First-principles data

In the lab, AgAsSe2 (phase not stated) shows a formation enthalpy of -54.4 kJ/mol (298 K, EMF). Calculations on AgAsSe2 [R-3m] with r²SCAN+D3 yield a ΔE_f of -0.10 eV/atom.
Calculations on 211 MAX phase chromium aluminium carbide with BLYP yield an elastic stiffness constant C33 of 312 GPa, an elastic stiffness constant C44 of 110 GPa and an elastic stiffness constant C66 of 120 GPa.